First-principles data

ZnCdV₂O₇ (C2)
functional: PBE+U
remark: doubtful: it includes the strain energy of another functional's geometry
formation energy referenced to the C2/m phases of Cd₂V₂O₇ and Zn₂V₂O₇: 7.321 meV/atom